Simulation summary

At the LAK + Boltzmann transport with a constant relaxation time level, ScNiSi3 (scandium nickel silicide) in Cmmm (r2SCAN cell and atomic positions, with b > a > c) (remark: the same calculation in r2SCAN missed its lab check on Hall coefficients for a constant mean free path; a component's sign depends on the scattering that is assumed; so anisotropic that a polycrystal's value can lie far from the mean) shows an ordinary low-field Hall coefficient R_H for B ∥ a at 295 K (negative for electrons) of -0.898 ×10⁻¹⁰ m³/C, a weak-field ordinary Hall coefficient at 295 K with the magnetic field along the b axis of 2.48 ×10⁻¹⁰ m³/C, a normal Hall coefficient at 295 K in a weak magnetic field parallel to c (negative for n-type conduction) of 0.504 ×10⁻¹⁰ m³/C and an ordinary ⟨R_H⟩ (295 K, B → 0, orientation average) of 0.695 ×10⁻¹⁰ m³/C. At the PBEsol on rescaled r²SCAN geometries level, ZrN (zirconium nitride) in Fm-3m (remark: not checked against measurements) shows a bulk ballistic conductance per unit area along [001] at 300 K of 1.06 ×10¹⁵ S/m². At the HSE06-D3(BJ)//r²SCAN+rVV10 level, the reaction hexyne → C6H10* (in which its C bonds to the surface's O; hexyne = 3-hexyne) on m-ZrO2(-111) hydroxylated with 4.5 bridging OH nm⁻² (A = 1.33 nm² per cell) (remark: r2SCAN+rVV10 missed its lab check on barriers) shows an activation barrier relative to the adsorbed state of 1.31 eV and a transition-state energy referenced to the reactants at infinite separation of 0.36 eV. At the PBE0-D3(BJ)/SMD//B3LYP-D4 level, the oxidation of the Ge–Ge bond in the Ge model cluster GeH(GeH3)(OH)-GeH3 by aqueous H2O2 (stepwise oxidative pathway, 1 M etchant, 3 added explicit waters) (remark: this method missed its lab check; ωB97M-V's barriers for Ge and SiGe are far above those from measured etch rates) shows a free energy of activation ΔG_act (25 °C, max. rise from reactants or any prior minimum) of 140.6 kJ mol⁻¹ and a log10 of the per-bond transition state theory rate in s⁻¹ at 25 °C in 1 M etchant of -11.8. According to rev-vdW-DF2, N2H4* on Ir(111) at an acac precoverage of 3.1 nm⁻² (1.61 nm² cell, acac: acetylacetonate) (remark: this method missed its lab check on clean surfaces; the layer rearranges into a higher form than its reference, and a lower one may exist; the layer has a lower arrangement that the search missed; the search may have missed a lower arrangement of the layer; the clean surface's cell may differ in width) has a ΔΔE_ads vs. clean surface (positive = weaker binding) of 0.12 eV. At the binary-encounter-Bethe (BEB) theory on Hartree-Fock orbitals with an ωB97M-V threshold level, gaseous Zr(NMe2)2(OH)2 (name: bis(dimethylamido)dihydroxozirconium) (remark: not checked against measurements; Hartree-Fock's electronic state may differ from DFT's) shows an electron-impact ionisation rate coefficient for Maxwellian electrons at kT = 2 eV of 7.5e-16 m³/s, an electron-impact ionisation rate coefficient for Maxwellian electrons at kT = 3 eV of 5e-15 m³/s, an electron-impact ionisation rate coefficient for Maxwellian electrons at kT = 5 eV of 2.9e-14 m³/s and an electron-impact ionisation rate coefficient for Maxwellian electrons at kT = 10 eV of 1.5e-13 m³/s. At the PBE0-D3(BJ)/SMD//B3LYP-D4 level, the aqueous cleavage of the Si-Si bond of Si(SiH3)2(OH)-SiH3 (a cluster model of silicon) by HF with acetic acid (3 further explicit waters, etchant at 1 mol/L, its parts already together, associative path) (remark: this method missed its lab check) shows a ΔG(separated reactants → reactant complex) at 25 °C of 18.0 kJ mol⁻¹, a Gibbs energy of activation Δ‡G for TS1 measured from the isolated reactants (formation of the Si-F bond, 25 °C) of 68.9 kJ mol⁻¹, a ΔG of the adduct intermediate with respect to the separate reactants at 25 °C of 58.5 kJ mol⁻¹, a free-energy change at 25 °C on going from the separated reactants to the second transition state (in which Si–Si breaks and H is transferred) of 92.5 kJ mol⁻¹ and a G(product complex) − G(separated reactants) at 25 °C of -60.1 kJ mol⁻¹. According to r²SCAN on r²SCAN+rVV10 geometries, one NH3 molecule in non-crystalline SiO2 (at one supercell's bottleneck, ringed by 12 Si and 12 O atoms and centred 2.2 Å from the nearest atom of the empty host, with a closest H–O contact of 2.10 Å) (remark: not checked against measurements; a learned potential made the glass; a lower path may be missing) has an E_a for permeation (highest transition state on the easiest route through the glass vs. the free gas) of 0.69 eV and a diffusion activation energy E_D (maximum along the most favourable pathway through the glass, measured from the most stable site) of 1.21 eV. According to DD-PBE0 on HSE06 geometries, Ti on Hf's site next to a vacancy of O in monoclinic HfO2 in P21/c (charge -1, spin 1/2, on the O site with 3 Hf at a mean 2.08 Å, about C1 symmetry) has a total net spin on hafnium atoms of -0.10 electrons, a total net spin on oxygen atoms of 0.06 electrons and a total net spin on titanium atoms of 1.04 electrons. At the optB88-vdW//rev-vdW-DF2 level, *CH2CCH2 + *O → *CH2CCH + *OH on Mo(111) (remark: the same calculation in rev-vdW-DF2 missed its lab check) shows an E_TS − E_IS, with the reactants adsorbed separately as the initial state of 1.07 eV. At the r²SCAN+rVV10 level, the etch step (*Si)SiCl3 + HCl(g) → *SiH + SiCl4(g) (HCl breaking the last Si-Si back bond; once the site has reacted with 2 HCl) on Si(111) with one H on each top Si atom (surface area of 1.15 nm² per cell) (remark: not checked against measurements) shows an adsorption energy E_ads prior to reaction, with negative values for exothermic adsorption of -0.18 eV and an overall reaction energy at the most favorable site found, separated reactants to separated products of -1.32 eV. According to DFT-r2SCAN, the C-C pair (C_N–C_Si) in beta-Si3N4 (charge +3, on the N site with 3 Si at 1.73 to 1.74 Å, atom: C with 1 N at 1.32 Å, 1 C at 1.46 Å and 1 Si at 2.14 Å, part of the defect) has a QTAIM atomic charge of C in the ground state of 0.26 e.